Relaxed structures from a DFT study of Si on C's site next to interstitial H in SiC (P63mc)

They can include metastable forms and reference structures, such as a clean host or a free molecule. Learned potentials proposed many of the starting structures, and made any amorphous part.

A periodic cell (C79HSi81, charge -1), relaxed in HSE06:
161
Lattice="-6.1558 10.6622 0 7.6948 -2.6655 -10.0772 -12.3116 -5.3311 0" pbc="T T T"
Si -6.153 -5.335 -10.07
Si -0.004 -5.33 -10.067
Si -4.619 -2.667 -10.075
Si -1.539 -2.669 -10.076
Si -3.074 -0.001 -10.076
Si 3.084 0.004 -10.074
Si -4.62 2.667 -10.071
C -6.141 -5.343 -8.186
C -3.08 -5.277 -8.226
C -7.66 -2.722 -8.187
C -4.615 -2.661 -8.187
C -1.535 -2.662 -8.189
C 1.537 -2.66 -8.192
C 4.602 -2.669 -8.19
C -6.077 -0.003 -8.185
C -3.048 -0.002 -8.189
C -0.001 -0.022 -8.193
C 3.084 0.001 -8.187
Si -9.234 0.102 -8.168
C 1.506 2.605 -8.19
C -10.861 2.7 -8.232
C -7.607 2.711 -8.225
C -4.605 2.665 -8.184
C -1.544 2.659 -8.189
C -6.165 5.348 -8.184
C -3.111 5.331 -8.192
C -0.084 5.322 -8.193
Si -6.138 -3.593 -7.559
Si 0.001 -3.553 -7.563
Si -3.077 -3.545 -7.573
Si -4.573 -0.888 -7.559
Si -1.528 -0.898 -7.562
Si 1.546 -0.889 -7.564
Si 4.629 -0.889 -7.563
Si -0.017 1.741 -7.564
Si -6.146 1.778 -7.557
Si -3.076 1.774 -7.559
Si 3.081 1.778 -7.554
Si -4.642 4.446 -7.561
Si -1.588 4.44 -7.565
Si -3.087 7.109 -7.566
Si -0.012 7.104 -7.564
Si -4.579 -6.227 -7.544
Si -7.508 -0.993 -7.48
Si 1.35 4.337 -7.483
Si -7.73 4.452 -7.547
Si -9.234 2.173 -7.428
H -9.24 3.636 -6.883
C -7.698 -6.22 -5.666
C -6.155 -3.559 -5.659
C -3.081 -3.553 -5.674
C -9.234 -3.545 -5.66
C -4.606 -0.89 -5.661
C -1.537 -0.891 -5.668
C 1.541 -0.885 -5.671
C -12.309 1.769 -5.664
C -6.156 1.774 -5.654
C -3.079 1.774 -5.664
C -0.006 1.77 -5.669
C -4.618 4.442 -5.664
C -1.548 4.439 -5.669
C -6.153 7.115 -5.668
C -3.079 7.107 -5.671
C -10.813 -0.915 -5.604
C -7.655 -0.912 -5.602
C -9.234 1.798 -5.567
C -10.799 4.458 -5.636
C -7.675 4.462 -5.642
Si -1.545 -2.671 -5.055
Si -0.001 0 -5.051
Si 3.079 0.006 -5.052
Si -3.079 5.329 -5.051
Si -4.615 7.999 -5.052
Si -1.533 7.993 -5.054
Si -6.165 -5.329 -5.027
Si -7.685 -2.677 -5.016
Si -4.616 -2.669 -5.042
Si -9.234 -0.005 -5.049
Si -6.138 0.001 -5.016
Si -3.073 -0.002 -5.041
Si -10.78 2.675 -5.008
Si -7.688 2.679 -5.008
Si -4.619 2.665 -5.041
Si -1.542 2.664 -5.045
Si 1.528 2.65 -5.016
Si -9.237 5.332 -5.038
Si -6.151 5.339 -5.04
Si -0.018 5.33 -5.02
C -9.232 -5.32 -3.169
C -4.621 -2.667 -3.151
C -3.078 0 -3.153
C -0.002 0.008 -3.172
C -13.841 2.662 -3.17
C -1.539 2.667 -3.159
C -6.158 5.33 -3.158
C -3.07 5.327 -3.168
C -7.709 7.99 -3.174
C -4.616 7.997 -3.164
C -10.775 -2.675 -3.135
C -7.694 -2.672 -3.137
C -12.32 0.003 -3.137
C -9.234 -0.007 -3.148
C -6.147 0.004 -3.133
C -10.782 2.669 -3.124
C -7.684 2.67 -3.125
C -4.613 2.668 -3.149
C -12.319 5.332 -3.139
C -9.236 5.332 -3.145
Si -15.367 3.566 -2.565
Si -4.614 6.199 -2.556
Si -6.18 8.894 -2.568
Si -10.774 -4.45 -2.517
Si -7.695 -4.441 -2.511
Si -12.316 -1.778 -2.517
Si -9.233 -1.779 -2.515
Si -6.157 -1.777 -2.514
Si -3.082 -1.778 -2.524
Si -13.854 0.893 -2.519
Si -10.773 0.886 -2.514
Si -7.696 0.887 -2.516
Si -4.612 0.893 -2.512
Si -1.541 0.892 -2.527
Si -12.315 3.556 -2.509
Si -9.233 3.555 -2.513
Si -6.15 3.556 -2.511
Si -3.074 3.555 -2.521
Si -10.776 6.219 -2.516
Si -7.695 6.219 -2.525
C -15.351 3.573 -0.699
C -4.614 6.182 -0.684
C -6.197 8.9 -0.703
C -10.774 -4.447 -0.625
C -12.317 -1.775 -0.63
C -9.232 -1.776 -0.628
C -6.159 -1.775 -0.623
C -13.852 0.892 -0.624
C -10.772 0.886 -0.62
C -7.696 0.886 -0.623
C -4.615 0.892 -0.621
C -1.546 0.893 -0.642
C -12.309 3.555 -0.617
C -9.231 3.554 -0.621
C -6.152 3.553 -0.62
C -3.073 3.554 -0.627
C -13.845 6.226 -0.628
C -10.774 6.22 -0.622
C -7.695 6.218 -0.628
C -9.242 8.884 -0.629
Si -4.617 8.002 -0.246
Si -10.775 -2.657 -0.009
Si -15.386 -0.001 -0.001
Si -6.155 0.001 -0.001
Si -3.077 0.001 -0.001
Si -0.013 -0.002 -0.013
Si -13.849 2.666 0.001
Si -7.692 2.661 -0.002
Si -15.38 5.331 -0.007
Si -9.235 5.331 0
Si -6.156 5.331 -0.003
Si -10.781 7.997 0
Si -7.701 7.995 -0.008

A periodic cell (C79HSi81, net moment 1 μB), relaxed in HSE06:
161
Lattice="-6.1558 10.6622 0 7.6948 -2.6655 -10.0772 -12.3116 -5.3311 0" pbc="T T T"
Si -3.087 -5.329 -10.067
Si -0.004 -5.33 -10.068
Si -1.537 -2.66 -10.067
Si 1.541 -2.665 -10.074
Si 4.622 -2.665 -10.072
Si -6.161 -0.011 -10.068
Si -3.068 -0.004 -10.068
Si -7.697 2.665 -10.071
Si -4.618 2.658 -10.07
Si -3.075 5.33 -10.073
Si 0.01 5.332 -10.069
C -6.182 -5.376 -8.275
C -7.74 -2.643 -8.273
C -4.589 -2.62 -8.273
C -3.083 -5.33 -8.181
C -1.54 -2.661 -8.182
C 1.541 -2.665 -8.188
C 4.615 -2.672 -8.188
C -9.24 0.002 -8.196
C -6.162 -0.003 -8.178
C -3.066 0.006 -8.184
C 0.003 0.002 -8.19
C 3.076 0.001 -8.189
C -10.778 2.671 -8.19
C -7.7 2.666 -8.184
C -4.62 2.662 -8.184
C -1.538 2.669 -8.191
C 1.533 2.668 -8.198
C -6.159 5.332 -8.182
C -3.081 5.326 -8.187
C 0.002 5.33 -8.185
Si -6.157 -3.553 -7.844
Si -4.633 -6.201 -7.552
Si 0.001 -3.551 -7.556
Si -3.098 -3.549 -7.551
Si -7.705 -0.891 -7.571
Si -4.609 -0.879 -7.565
Si -1.533 -0.887 -7.553
Si 1.54 -0.888 -7.56
Si 4.612 -0.898 -7.567
Si -9.242 1.779 -7.561
Si -6.162 1.776 -7.555
Si -3.075 1.783 -7.558
Si -0.003 1.779 -7.563
Si 3.071 1.782 -7.576
Si -7.701 4.444 -7.555
Si -4.621 4.439 -7.557
Si -1.538 4.443 -7.56
Si 1.538 4.442 -7.561
Si -3.079 7.101 -7.56
Si 0.002 7.108 -7.559
H -4.949 -4.249 -6.647
C -7.733 -6.296 -5.664
C -9.298 -3.557 -5.672
Si -6.109 -3.58 -5.66
C -10.776 -0.891 -5.665
C -1.522 -0.879 -5.659
C 1.544 -0.889 -5.667
C -7.722 -0.846 -5.67
C -4.568 -0.817 -5.664
C -12.31 1.764 -5.662
C -9.228 1.768 -5.665
C -6.16 1.775 -5.663
C -3.07 1.805 -5.666
C -0.02 1.779 -5.668
C -7.696 4.442 -5.662
C -4.624 4.433 -5.666
C -1.538 4.445 -5.666
C -6.121 7.107 -5.663
C -3.084 7.078 -5.667
C -2.984 -3.537 -5.646
C -10.744 4.363 -5.648
Si -1.475 -2.656 -5.031
Si -7.908 -2.55 -4.955
Si -9.247 0.018 -5.041
Si -6.151 0.001 -5.039
Si -3.045 0.045 -5.04
Si 0.011 0.004 -5.042
Si 3.079 -0.008 -5.039
Si -10.755 2.622 -5.033
Si -7.696 2.665 -5.041
Si -4.623 2.663 -5.044
Si -1.542 2.677 -5.044
Si 1.499 2.666 -5.041
Si -9.233 5.332 -5.034
Si -6.156 5.329 -5.045
Si -3.087 5.315 -5.047
Si -0.002 5.326 -5.043
Si -1.557 7.946 -5.04
Si -4.598 7.995 -5.044
Si -4.38 -2.523 -4.924
Si -12.319 5.059 -4.923
C -12.309 -0.002 -3.154
C -9.232 -0.004 -3.151
C -6.153 -0.003 -3.15
C 0.011 0.001 -3.156
C -7.696 2.663 -3.151
C -4.622 2.66 -3.158
C -1.539 2.666 -3.157
C -6.16 5.329 -3.159
C -3.084 5.325 -3.161
C -4.608 8 -3.158
C -9.23 -5.333 -3.149
C -10.776 -2.665 -3.15
C -7.719 -2.654 -3.092
C -4.572 -2.64 -3.069
C -3.068 0.004 -3.15
C -13.849 2.654 -3.149
C -10.77 2.655 -3.143
C -12.313 5.279 -3.067
C -9.233 5.331 -3.146
C -7.676 8.004 -3.139
Si -7.699 -4.453 -2.502
Si -10.77 -4.441 -2.516
Si -12.314 -1.778 -2.525
Si -9.255 -1.767 -2.482
Si -6.15 -1.77 -2.504
Si -3.042 -1.76 -2.472
Si -13.856 0.881 -2.531
Si -10.764 0.886 -2.524
Si -7.694 0.887 -2.518
Si -4.612 0.888 -2.52
Si -1.53 0.886 -2.532
Si -15.384 3.549 -2.518
Si -12.31 3.514 -2.47
Si -3.085 3.549 -2.536
Si -9.233 3.551 -2.517
Si -6.157 3.553 -2.524
Si -10.765 6.214 -2.504
Si -7.692 6.223 -2.519
Si -4.625 6.223 -2.54
Si -6.141 8.889 -2.516
C -1.536 0.87 -0.651
C -4.637 6.23 -0.658
C -10.772 -4.44 -0.622
C -12.315 -1.777 -0.636
C -9.245 -1.771 -0.6
C -6.157 -1.777 -0.614
C -13.856 0.888 -0.645
C -10.753 0.896 -0.645
C -7.692 0.887 -0.624
C -4.614 0.886 -0.624
C -12.311 3.533 -0.591
C -15.386 3.554 -0.622
C -9.231 3.556 -0.623
C -6.156 3.554 -0.629
C -3.086 3.552 -0.65
C -13.853 6.218 -0.612
C -10.774 6.216 -0.614
C -7.698 6.223 -0.626
C -9.219 8.89 -0.595
C -6.15 8.889 -0.624
Si -12.292 0.019 -0.052
Si -1.548 2.639 -0.055
Si -3.106 5.341 -0.059
Si 0.001 0.001 0
Si -7.693 2.666 -0.002
Si -4.617 2.665 -0.006
Si -9.233 5.332 0.001
Si -6.161 5.334 -0.011
Si -4.618 7.998 -0.007

A periodic cell (C79HSi81, charge +1), relaxed in HSE06:
161
Lattice="-6.1558 10.6622 0 7.6948 -2.6655 -10.0772 -12.3116 -5.3311 0" pbc="T T T"
Si -3.076 0 -10.076
Si -10.838 2.625 -8.279
C -6.199 -5.283 -8.197
C -3.047 -5.269 -8.191
C -7.701 -2.67 -8.196
C -4.62 -2.662 -8.189
C 1.513 -2.663 -8.193
C 4.553 -2.67 -8.186
C -1.53 -2.64 -8.193
C -9.211 -0.061 -8.197
C -6.152 -0.002 -8.187
C -3.078 -0.004 -8.189
C 0.004 0.007 -8.192
C 3.075 -0.002 -8.189
C -1.542 2.643 -8.193
C -7.625 2.663 -8.19
C -4.589 2.666 -8.191
C 1.539 2.667 -8.188
C -6.154 5.334 -8.188
C -3.086 5.328 -8.189
C -0.035 5.281 -8.185
Si -6.176 -3.521 -7.556
Si -3.056 -3.505 -7.562
Si -0.011 -3.549 -7.559
Si -7.674 -0.922 -7.555
Si -4.613 -0.888 -7.56
Si -1.531 -0.875 -7.561
Si 1.532 -0.887 -7.562
Si -6.101 1.776 -7.558
Si -3.07 1.766 -7.559
Si 0.003 1.775 -7.561
Si 3.074 1.775 -7.559
Si -4.618 4.44 -7.556
Si -1.566 4.4 -7.56
Si -3.13 7.106 -7.56
Si -4.631 -5.934 -7.467
Si 4.602 -0.891 -7.546
Si -8.993 1.623 -7.467
Si 1.531 4.433 -7.545
Si -7.68 4.452 -7.547
H -9.808 3.23 -7.403
Si -0.246 6.968 -7.408
C -7.69 -6.226 -5.656
C -9.233 -3.554 -5.667
C -6.161 -3.551 -5.661
C -3.08 -3.548 -5.668
C -10.776 -0.88 -5.656
C -7.694 -0.893 -5.661
C -4.62 -0.891 -5.669
C -1.538 -0.885 -5.667
C 1.538 -0.889 -5.668
C -6.148 1.776 -5.662
C -3.078 1.774 -5.666
C 0.001 1.779 -5.667
C -7.702 4.44 -5.655
C -4.621 4.441 -5.663
C -1.546 4.437 -5.666
C -6.162 7.107 -5.667
C -3.087 7.106 -5.666
C -12.356 1.752 -5.572
C -9.205 1.752 -5.612
C -10.782 4.481 -5.613
Si -3.083 -0.003 -5.052
Si 3.08 -0.002 -5.051
Si 1.539 2.67 -5.051
Si -6.173 -5.315 -5.006
Si -7.698 -2.667 -5.033
Si -4.619 -2.663 -5.039
Si -1.543 -2.663 -5.049
Si -9.228 -0.021 -5.007
Si -6.153 -0.002 -5.037
Si 0.001 0.002 -5.049
Si -10.78 2.662 -5.036
Si -7.674 2.667 -5.011
Si -4.612 2.665 -5.037
Si -1.541 2.663 -5.049
Si -9.224 5.348 -5.013
Si -6.156 5.332 -5.038
Si -3.084 5.329 -5.039
Si -0.013 5.304 -4.999
Si -4.622 7.995 -5.05
Si -1.57 8 -4.999
C -9.219 -5.335 -3.17
C -4.619 -2.666 -3.151
C -10.769 -2.649 -3.17
C -6.158 0 -3.15
C -3.09 -0.005 -3.169
C 0.003 0.003 -3.151
C -10.772 2.666 -3.151
C -1.54 2.675 -3.166
C -6.155 5.332 -3.15
C -3.077 5.332 -3.152
C -7.705 7.991 -3.167
C -4.61 7.992 -3.167
C -7.696 -2.665 -3.147
C -12.314 -0.009 -3.126
C -9.232 -0.003 -3.132
C -13.86 2.669 -3.126
C -7.687 2.67 -3.136
C -4.616 2.666 -3.15
C -12.315 5.335 -3.132
C -9.229 5.335 -3.136
Si -10.735 -4.42 -2.581
Si -1.568 0.902 -2.572
Si -6.158 8.856 -2.571
Si -7.693 -4.439 -2.513
Si -12.311 -1.783 -2.518
Si -9.23 -1.775 -2.513
Si -6.156 -1.776 -2.518
Si -3.081 -1.777 -2.528
Si -13.855 0.887 -2.51
Si -10.773 0.888 -2.512
Si -7.692 0.89 -2.514
Si -4.621 0.889 -2.523
Si -15.395 3.559 -2.518
Si -12.313 3.555 -2.511
Si -9.232 3.555 -2.514
Si -6.15 3.558 -2.512
Si -3.08 3.556 -2.525
Si -10.771 6.223 -2.513
Si -7.691 6.22 -2.516
Si -4.616 6.218 -2.525
C -10.707 -4.404 -0.704
C -1.569 0.907 -0.688
C -6.155 8.852 -0.686
C -12.31 -1.779 -0.624
C -9.227 -1.768 -0.621
C -6.156 -1.776 -0.624
C -13.852 0.889 -0.62
C -10.773 0.891 -0.621
C -7.692 0.894 -0.625
C -4.618 0.888 -0.626
C -15.39 3.558 -0.623
C -12.309 3.554 -0.62
C -9.233 3.553 -0.624
C -6.152 3.558 -0.621
C -3.079 3.556 -0.63
C -13.841 6.222 -0.621
C -10.767 6.221 -0.623
C -7.692 6.222 -0.622
C -4.615 6.219 -0.63
C -9.236 8.885 -0.63
Si 0.039 0.024 -0.363
Si -7.692 -2.663 0
Si -10.765 -2.648 -0.011
Si -12.312 0.003 -0.001
Si -9.229 0.01 -0.003
Si -6.16 0.001 -0.003
Si -3.085 -0.007 -0.011
Si -13.848 2.666 0
Si -7.692 2.67 -0.002
Si -4.616 2.665 -0.002
Si -1.542 2.674 -0.018
Si -15.371 5.331 -0.01
Si -12.301 5.332 -0.001
Si -9.232 5.328 -0.003
Si -6.153 5.334 0
Si -3.079 5.331 -0.006
Si -10.776 7.996 -0.001
Si -7.704 7.997 -0.009
Si -4.61 7.991 -0.017

A periodic cell (C79HSi81, charge +1), relaxed in HSE06:
161
Lattice="-6.1558 10.6622 0 7.6948 -2.6655 -10.0772 -12.3116 -5.3311 0" pbc="T T T"
Si -3.075 -5.333 -10.073
Si 0.006 -5.33 -10.073
Si -1.523 -2.658 -10.074
Si -6.152 -0.008 -10.066
Si -3.06 0 -10.07
Si -7.687 2.664 -10.074
Si -4.61 2.662 -10.072
Si -3.067 5.33 -10.076
Si 0.016 5.33 -10.074
C -6.149 -5.377 -8.283
C -3.071 -5.333 -8.182
C -7.724 -2.652 -8.237
C -4.571 -2.65 -8.233
C -1.519 -2.659 -8.19
C 1.553 -2.665 -8.193
C 4.627 -2.673 -8.195
C -9.231 -0.001 -8.195
C -6.15 -0.009 -8.175
C -3.058 0.002 -8.186
C 0.013 0.002 -8.192
C 3.087 -0.001 -8.192
C -10.766 2.657 -8.199
C -7.688 2.662 -8.187
C -4.611 2.662 -8.187
C -1.532 2.668 -8.193
C 1.539 2.669 -8.199
C -6.147 5.331 -8.187
C -3.071 5.328 -8.19
C 0.009 5.329 -8.189
Si -6.148 -3.54 -7.888
Si -4.603 -6.238 -7.576
Si -3.044 -3.555 -7.566
Si 0.02 -3.554 -7.56
Si -7.7 -0.88 -7.559
Si -4.595 -0.876 -7.559
Si -1.521 -0.885 -7.556
Si 1.547 -0.891 -7.562
Si 4.617 -0.908 -7.577
Si -9.227 1.775 -7.562
Si -6.149 1.776 -7.555
Si -3.067 1.783 -7.56
Si 0.001 1.779 -7.564
Si 3.062 1.774 -7.572
Si -7.682 4.439 -7.556
Si -4.609 4.439 -7.559
Si -1.531 4.443 -7.561
Si 1.543 4.443 -7.561
Si -3.069 7.101 -7.563
Si 0.009 7.103 -7.562
H -6.157 -4.545 -6.574
C -7.712 -6.27 -5.666
C -9.325 -3.559 -5.673
C -2.966 -3.557 -5.671
C -10.775 -0.885 -5.664
C -1.517 -0.883 -5.662
C 1.551 -0.891 -5.668
C -7.73 -0.831 -5.662
C -4.562 -0.825 -5.663
C -12.302 1.775 -5.666
C -9.227 1.785 -5.668
C -6.151 1.774 -5.663
C -3.067 1.805 -5.668
C -0.026 1.778 -5.67
C -10.743 4.402 -5.667
C -7.682 4.44 -5.665
C -4.613 4.436 -5.667
C -1.532 4.449 -5.667
C -6.109 7.105 -5.667
C -3.071 7.088 -5.669
Si -6.145 -3.478 -5.549
Si -1.458 -2.66 -5.038
Si -4.315 -2.527 -4.95
Si -9.254 0.037 -5.037
Si -6.147 0.005 -5.033
Si -3.035 0.049 -5.041
Si 0.017 0.004 -5.044
Si 3.077 -0.006 -5.037
Si -10.753 2.641 -5.039
Si -7.686 2.666 -5.04
Si -4.615 2.666 -5.044
Si -1.542 2.681 -5.044
Si 1.481 2.671 -5.041
Si -9.213 5.327 -5.037
Si -6.142 5.329 -5.044
Si -3.077 5.321 -5.046
Si 0.001 5.334 -5.043
Si -4.589 7.995 -5.043
Si -1.547 7.956 -5.041
Si -7.976 -2.531 -4.949
Si -12.307 5.071 -4.906
C -9.224 -5.331 -3.15
C -12.304 0.003 -3.153
C -6.147 0.001 -3.151
C -3.062 0.005 -3.154
C 0.017 0.001 -3.158
C -7.688 2.666 -3.153
C -4.614 2.663 -3.157
C -1.533 2.668 -3.156
C -9.224 5.332 -3.153
C -6.15 5.33 -3.158
C -3.074 5.328 -3.157
C -4.6 7.999 -3.156
C -10.773 -2.662 -3.15
C -7.725 -2.645 -3.095
C -4.569 -2.645 -3.098
C -9.23 0.005 -3.148
C -13.842 2.659 -3.148
C -10.765 2.665 -3.148
C -12.304 5.29 -3.066
C -7.672 8.001 -3.149
Si -10.765 -4.44 -2.519
Si -7.7 -4.446 -2.501
Si -12.309 -1.774 -2.529
Si -9.256 -1.759 -2.477
Si -6.147 -1.765 -2.513
Si -3.036 -1.759 -2.481
Si -13.848 0.883 -2.527
Si -10.762 0.893 -2.523
Si -7.687 0.892 -2.519
Si -4.604 0.89 -2.522
Si -1.523 0.885 -2.537
Si -12.304 3.517 -2.469
Si -15.378 3.551 -2.517
Si -9.224 3.553 -2.518
Si -6.149 3.554 -2.524
Si -3.078 3.552 -2.535
Si -10.751 6.216 -2.504
Si -7.682 6.222 -2.522
Si -4.614 6.222 -2.536
Si -6.134 8.888 -2.521
C -1.527 0.866 -0.656
C -10.763 -4.442 -0.624
C -12.303 -1.778 -0.638
C -9.237 -1.77 -0.599
C -6.147 -1.779 -0.623
C -13.845 0.885 -0.631
C -10.75 0.897 -0.636
C -7.682 0.889 -0.627
C -4.605 0.886 -0.628
C -12.304 3.536 -0.592
C -15.378 3.552 -0.621
C -9.224 3.556 -0.625
C -6.147 3.555 -0.629
C -3.075 3.55 -0.643
C -13.845 6.22 -0.614
C -10.765 6.218 -0.618
C -7.69 6.222 -0.63
C -4.623 6.227 -0.647
C -9.214 8.887 -0.605
C -6.143 8.884 -0.629
Si -1.533 2.634 -0.074
Si -3.095 5.338 -0.053
Si -12.281 0.01 -0.048
Si -6.144 0 -0.003
Si -3.066 -0.002 -0.004
Si -16.921 2.666 -0.007
Si -7.684 2.667 -0.004
Si -4.611 2.663 -0.01
Si -9.224 5.332 -0.001
Si -6.155 5.332 -0.011
Si -6.145 10.656 -0.012

A periodic cell (C79HSi81, net moment 1 μB), relaxed in HSE06:
161
Lattice="-6.1558 10.6622 0 7.6948 -2.6655 -10.0772 -12.3116 -5.3311 0" pbc="T T T"
Si -0.005 -5.334 -10.072
C -6.207 -5.261 -8.194
C -3.05 -5.242 -8.206
C -7.7 -2.669 -8.196
C -4.623 -2.657 -8.19
C 1.508 -2.667 -8.194
C 4.545 -2.663 -8.189
C -1.531 -2.636 -8.195
C -9.197 -0.078 -8.194
C -6.148 -0.007 -8.188
C -3.077 -0.005 -8.191
C 0.003 0.007 -8.195
C 3.071 -0.003 -8.191
C -7.603 2.646 -8.204
C -1.542 2.641 -8.195
Si -10.774 2.664 -8.215
C -4.584 2.664 -8.193
C 1.54 2.664 -8.19
C -6.169 5.324 -8.185
C -3.087 5.327 -8.19
C -0.033 5.27 -8.188
Si -0.018 -3.558 -7.563
Si -6.179 -3.52 -7.559
Si -3.059 -3.504 -7.568
Si -7.675 -0.926 -7.559
Si -4.614 -0.89 -7.562
Si -1.531 -0.875 -7.564
Si 1.532 -0.89 -7.566
Si 4.608 -0.884 -7.551
Si -6.1 1.773 -7.564
Si -3.069 1.766 -7.562
Si 0.004 1.776 -7.565
Si 3.076 1.775 -7.563
Si -4.626 4.439 -7.561
Si -1.562 4.401 -7.563
Si 1.541 4.435 -7.551
Si -3.127 7.108 -7.563
Si -4.627 -5.955 -7.477
Si -9.009 1.637 -7.476
Si -7.723 4.426 -7.546
Si -0.217 6.984 -7.458
H -9.553 3.37 -7.235
C -7.694 -6.225 -5.659
C -9.235 -3.555 -5.669
C -6.163 -3.548 -5.661
C -3.082 -3.547 -5.671
C -10.776 -0.884 -5.658
C -7.692 -0.897 -5.661
C -4.62 -0.891 -5.67
C -1.539 -0.886 -5.67
C 1.536 -0.891 -5.671
C -6.148 1.773 -5.665
C -3.078 1.772 -5.669
C 0 1.777 -5.671
C -7.705 4.437 -5.651
C -4.623 4.439 -5.665
C -1.548 4.435 -5.669
C -6.165 7.105 -5.669
C -3.09 7.104 -5.669
C -9.201 1.739 -5.606
C -12.359 1.75 -5.597
C -10.79 4.489 -5.606
Si -1.546 -2.665 -5.051
Si -3.084 -0.005 -5.052
Si -0.001 0 -5.05
Si 3.078 -0.004 -5.053
Si -10.779 2.662 -5.056
Si -1.542 2.663 -5.052
Si 1.537 2.669 -5.052
Si -4.624 7.992 -5.053
Si -6.175 -5.315 -5.009
Si -7.698 -2.668 -5.036
Si -4.621 -2.664 -5.041
Si -9.228 -0.024 -5.009
Si -6.155 -0.003 -5.041
Si -7.681 2.662 -5.017
Si -4.614 2.663 -5.041
Si -9.231 5.344 -5.018
Si -6.162 5.329 -5.041
Si -3.085 5.327 -5.044
Si -0.013 5.31 -5.013
Si -1.565 7.996 -5.013
C -9.225 -5.336 -3.17
C -10.772 -2.655 -3.17
C -4.62 -2.667 -3.151
C -6.159 -0.002 -3.152
C -3.091 -0.006 -3.17
C -0.001 0 -3.157
C -10.775 2.664 -3.158
C -4.617 2.664 -3.153
C -1.542 2.674 -3.171
C -6.156 5.331 -3.152
C -3.079 5.33 -3.156
C -7.705 7.99 -3.168
C -4.612 7.99 -3.172
C -7.698 -2.668 -3.149
C -12.316 -0.01 -3.135
C -9.234 -0.009 -3.132
C -13.861 2.667 -3.134
C -7.688 2.667 -3.136
C -12.319 5.335 -3.131
C -9.231 5.335 -3.137
Si -10.747 -4.427 -2.569
Si -1.565 0.902 -2.566
Si -6.157 8.857 -2.565
Si -7.697 -4.441 -2.513
Si -12.314 -1.784 -2.521
Si -9.233 -1.78 -2.513
Si -6.159 -1.779 -2.518
Si -3.081 -1.778 -2.527
Si -13.855 0.886 -2.515
Si -10.775 0.887 -2.518
Si -7.695 0.888 -2.516
Si -4.622 0.887 -2.523
Si -15.397 3.555 -2.522
Si -12.314 3.553 -2.517
Si -9.235 3.552 -2.52
Si -6.152 3.556 -2.515
Si -3.081 3.555 -2.526
Si -10.773 6.221 -2.514
Si -7.693 6.219 -2.517
Si -4.617 6.217 -2.526
C -10.725 -4.415 -0.696
C -1.575 0.912 -0.689
C -6.152 8.844 -0.688
C -12.316 -1.779 -0.629
C -9.231 -1.773 -0.625
C -6.159 -1.779 -0.624
C -13.854 0.887 -0.624
C -10.776 0.889 -0.625
C -7.695 0.891 -0.626
C -4.622 0.886 -0.628
C -15.392 3.552 -0.629
C -12.311 3.552 -0.624
C -9.236 3.551 -0.628
C -6.154 3.556 -0.623
C -3.082 3.556 -0.633
C -13.845 6.22 -0.625
C -10.769 6.221 -0.624
C -7.694 6.219 -0.624
C -4.616 6.216 -0.633
C -9.235 8.885 -0.629
Si 0.012 0.007 -0.296
Si -10.772 -2.652 -0.01
Si -12.315 0 -0.002
Si -9.233 0.006 -0.004
Si -6.162 -0.001 -0.004
Si -3.082 -0.003 -0.007
Si -13.851 2.664 -0.001
Si -10.773 2.664 -0.001
Si -7.694 2.668 -0.005
Si -4.617 2.664 -0.003
Si -1.544 2.674 -0.008
Si -15.377 5.325 -0.01
Si -12.306 5.331 -0.003
Si -9.233 5.326 -0.005
Si -6.154 5.333 -0.002
Si -3.081 5.329 -0.005
Si -10.776 7.996 -0.001
Si -7.698 7.997 -0.005
Si -4.611 7.988 -0.008
